First-principles data

Within r2SCAN, the Nb-Ir compound NbIr8 [I4/mmm, tetragonal] is found to have an average Bader volume of Nb of 10.6 Å3 and an average Bader volume of Ir of 15.0 Å3.
Within r²SCAN+U+rVV10, NH4VO(PO4)·H2O [P21, monoclinic] is found to have an average Bader volume of N of 15.5 Å3, an average Bader volume of H of 2.2 Å3, an average Bader volume of V of 7.5 Å3, an average Bader volume of P of 2.8 Å3 and an average Bader volume of O of 15.9 Å3.
the palladium selenide PdSe2 [Cmce, orthorhombic] was studied in r²SCAN+rVV10, where its average Bader volume of Pd equals 15.6 Å3 and its average Bader volume of Se equals 23.9 Å3.
Within r2SCAN, Ti2S3 [C2/m] is found to have an average Bader volume of Ti of 9.2 Å3 and an average Bader volume of S of 23.0 Å3.
Within r2SCAN, MgRu2Sn [P4/mmm] is found to have an average Bader volume of Mg of 5.0 Å3, an average Bader volume of Ru of 20.5 Å3 and an average Bader volume of Sn of 16.3 Å3.
the gallium tin fluoride GaSnF4 [C2/m, monoclinic] was studied in r2SCAN, where its average Bader volume of Ga equals 12.5 Å3, its average Bader volume of Sn equals 21.9 Å3 and its average Bader volume of F equals 14.8 Å3.
the Y-Co-Al compound Y4CoAl [F-43m, cubic] was studied in r2SCAN, where its average Bader volume of Y equals 20.8 Å3, its average Bader volume of Co equals 30.9 Å3 and its average Bader volume of Al equals 32.5 Å3.
Within r²SCAN+rVV10, the silver bismuth gold chloride Ag2BiAuCl6 [P1, triclinic] is found to have an average Bader volume of Ag of 20.2 Å3, an average Bader volume of Bi of 20.3 Å3, an average Bader volume of Au of 26.2 Å3 and an average Bader volume of Cl of 29.5 Å3.
the Ba-Ca-Pd compound BaCa4Pd5 [P4/mmm, tetragonal] was studied in r2SCAN, where its average Bader volume of Ba equals 25.7 Å3, its average Bader volume of Ca equals 13.6 Å3 and its average Bader volume of Pd equals 29.7 Å3.
In2SeS2 [P-3m1] was studied in r²SCAN+rVV10, where its average Bader volume of In equals 16.1 Å3, its average Bader volume of Se equals 27.7 Å3 and its average Bader volume of S equals 29.2 Å3.
AgGe4Te5 [I4/mmm, tetragonal] was studied in r²SCAN+rVV10, where its average Bader volume of Ag equals 20.2 Å3, its average Bader volume of Ge equals 19.6 Å3 and its average Bader volume of Te equals 31.4 Å3.
the Ir-Zn compound Ir3Zn [Imm2, orthorhombic] was studied in r2SCAN, where its average Bader volume of Ir equals 15.5 Å3 and its average Bader volume of Zn equals 9.7 Å3.
the Ti-Co-Zn compound Ti2Co3Zn2 [R-3m, rhombohedral] was studied in r2SCAN, where its average Bader volume of Ti equals 9.9 Å3, its average Bader volume of Co equals 14.5 Å3 and its average Bader volume of Zn equals 14.8 Å3.
Nb3VIr4 [P2/m] was studied in r2SCAN, where its average Bader volume of Nb equals 12.5 Å3, its average Bader volume of V equals 9.7 Å3 and its average Bader volume of Ir equals 19.0 Å3.
Within r²SCAN+rVV10, the calcium arsenide Ca3As2 [R-3c, rhombohedral] is found to have an average Bader volume of Ca of 16.5 Å3 and an average Bader volume of As of 52.1 Å3.
Within r2SCAN, LaAgIn [Imm2] is found to have an average Bader volume of La of 24.6 Å3, an average Bader volume of Ag of 26.6 Å3 and an average Bader volume of In of 28.2 Å3.
Within r2SCAN, the magnesium gallium aluminum fluoride MgGaAlF6 [P312, trigonal] is found to have an average Bader volume of Mg of 4.5 Å3, an average Bader volume of Ga of 23.9 Å3, an average Bader volume of Al of 3.0 Å3 and an average Bader volume of F of 15.5 Å3.
Within r2SCAN, the Hf-Mn-Ni compound HfMnNi6 [P4/mmm, tetragonal] is found to have an average Bader volume of Hf of 11.8 Å3, an average Bader volume of Mn of 10.3 Å3 and an average Bader volume of Ni of 12.3 Å3.
Within r2SCAN, the Co-Ir compound CoIr [C2/m, monoclinic] is found to have an average Bader volume of Co of 9.9 Å3 and an average Bader volume of Ir of 15.7 Å3.
the Ca-Pd-Al compound CaPd3Al2 [P6/mmm, hexagonal] was studied in r2SCAN, where its average Bader volume of Ca equals 14.3 Å3, its average Bader volume of Pd equals 25.1 Å3 and its average Bader volume of Al equals 8.4 Å3.
the potassium copper nickel oxide K2CuNiO4 [Fdd2, orthorhombic] was studied in r²SCAN+U, where its average Bader volume of K equals 23.4 Å3, its average Bader volume of Cu equals 10.6 Å3, its average Bader volume of Ni equals 13.8 Å3 and its average Bader volume of O equals 18.6 Å3.
the La-Pd-Cd compound LaPdCd2 [Cmcm, orthorhombic] was studied in r2SCAN, where its average Bader volume of La equals 23.4 Å3, its average Bader volume of Pd equals 22.4 Å3 and its average Bader volume of Cd equals 23.6 Å3.
Within r2SCAN, the Sr-Co-In compound SrCoIn5 [P4/mmm, tetragonal] is found to have an average Bader volume of Sr of 18.3 Å3, an average Bader volume of Co of 16.7 Å3 and an average Bader volume of In of 26.4 Å3.
Sr2Au15Sn2 [R-3m] was studied in r2SCAN, where its average Bader volume of Sr equals 18.5 Å3, its average Bader volume of Au equals 20.7 Å3 and its average Bader volume of Sn equals 22.2 Å3.
Ti2FePd9 [P4/mmm] was studied in r2SCAN, where its average Bader volume of Ti equals 9.5 Å3, its average Bader volume of Fe equals 11.1 Å3 and its average Bader volume of Pd equals 16.2 Å3.
the sodium chromium titanium sulfide Na4CrTi3S8 [R3m, rhombohedral] was studied in r2SCAN, where its average Bader volume of Na equals 8.8 Å3, its average Bader volume of Cr equals 9.9 Å3, its average Bader volume of Ti equals 9.7 Å3 and its average Bader volume of S equals 27.2 Å3.
Within r2SCAN, AgBi2Se3F [P21/m, monoclinic] is found to have an average Bader volume of Ag of 19.6 Å3, an average Bader volume of Bi of 22.9 Å3, an average Bader volume of Se of 31.0 Å3 and an average Bader volume of F of 14.7 Å3.
Within r2SCAN, Hf3FeAl3Ge2 [P-62m] is found to have an average Bader volume of Hf of 15.1 Å3, an average Bader volume of Fe of 25.7 Å3, an average Bader volume of Al of 8.7 Å3 and an average Bader volume of Ge of 25.7 Å3.
Within r²SCAN+rVV10, C8H8N2O4S2 [P-1, triclinic] is found to have an average Bader volume of C of 10.5 Å3, an average Bader volume of H of 5.7 Å3, an average Bader volume of O of 18.8 Å3, an average Bader volume of N of 17.0 Å3 and an average Bader volume of S of 5.7 Å3.
Within r2SCAN, the Ca-Zr-Cu-Al compound CaZrCu4Al2 [P-6m2, hexagonal] is found to have an average Bader volume of Ca of 13.8 Å3, an average Bader volume of Zr of 14.2 Å3, an average Bader volume of Cu of 20.2 Å3 and an average Bader volume of Al of 12.1 Å3.
Within r²SCAN+rVV10, Rb2SrI2Cl2 [I4/mmm, tetragonal] is found to have an average Bader volume of Rb of 32.1 Å3, an average Bader volume of Sr of 18.0 Å3, an average Bader volume of I of 63.7 Å3 and an average Bader volume of Cl of 36.3 Å3.
the manganese titanium sulfide MnTi4S8 [P-3m1, trigonal] was studied in r²SCAN+rVV10, where its average Bader volume of Mn equals 10.4 Å3, its average Bader volume of Ti equals 9.0 Å3 and its average Bader volume of S equals 24.0 Å3.